Computed values

C_i in monoclinic HfO2 (μ_tot(q = +4) = 0 μB, μ_tot(q = +3) = 1 μB, q = +4 in a metastable atomic configuration) was studied in DD-r2SCAN (remark: one charge is never the lowest (negative U); the host also self-traps holes; such barriers missed their lab check, and real ones can be far lower), where its classical capture barrier from the configuration-coordinate curves (hole capture at charge +3) equals 0.05 eV and its Marcus capture barrier (hole capture at charge +3) equals 0.04 eV. Within HISS, As on N's site in β-Si3N4 (P63/m) (on the N site with 3 Si neighbours at a mean 1.74 Å, net spin 1 μB at charge +1 and 0 μB at charge 0, in a metastable form at charge +1) (remark: one charge is never the lowest (negative U); such barriers missed their lab check, and real ones can be far lower) is found to have a classical capture barrier from the configuration-coordinate curves (hole capture at charge 0) of 0.03 eV and a Marcus capture barrier (hole capture at charge 0) of 0.00 eV.